- ZB indium phosphide, Se_P defect, charge +1: r2SCAN distance between Se and its 4 nearest In neighbours 2.74 angstrom, radial force constant kr between Se and each of its 4 nearest In neighbours 3.0 eV/Å²
- bixbyite indium oxide (Ia-3, No. 206), Se_O defect, neutral: PBEsol shortest Se–In interatomic distance 2.42 angstrom, Se–In stretching force constant for the nearest In atom 11.5 eV/Å², distance from Se to each of its 2nd to 3rd closest In neighbors 2.50 angstrom, Se–In stretching force constant for the 2nd to 3rd nearest In atoms 8.5 eV/Å², 4th shortest Se–In interatomic distance 2.57 angstrom, spring constant along the line from selenium to the 4th closest indium atom 6.2 eV/Å²